formula, symmetry, theory, result
intermetallic Y2Ni2In, "Cmmm, No. 65", r2SCAN meta-GGA, elastic constant (C11) 118 GPa; elastic constant (C12) 67.7 GPa; elastic constant (C13) 73.8 GPa; elastic constant (C22) 136 GPa; elastic constant (C23) 54.2 GPa; elastic constant (C33) 113 GPa
O1 S1 Sr1 Zn1, "Cmc21, No. 36", r2SCAN meta-GGA, elastic constant (C44) 27.1 GPa; elastic constant (C55) 22.4 GPa; elastic constant (C66) 43.1 GPa
BiCr2WO8, Cmmm, r2SCAN+U, calculated band gap with spin-orbit coupling 0.00 eV
intermetallic La2Ni, "C2/m, No. 12", r2SCAN meta-GGA, net moment 0.1 μB/atom